DFT results

Formula & System & Method & Remark & Bond length Si-Cl [Å] & Bond length Si-Si [Å] & Shortest bond length Si-O (to the adsorbate) [Å] & Longest bond length Si-O (to the adsorbate) [Å] \\
\hline
(2×1)-reconstructed Si(100) surface with each dimer atom capped by one Cl & surface Si atom (bonded to Cl and Si, and to 2 O of the adsorbate; 1.3 Å below the adsorbate-free surface's top heavy atom; one of 2 alike) beside reacted RuO4 (split into Ru (on Si) and 4 × O (on Si)), adsorbate coverage of 0.85 per nm² & r2SCAN+rVV10 & other products may be lower & 2.02 & 2.40 & 1.65 & 1.67 \\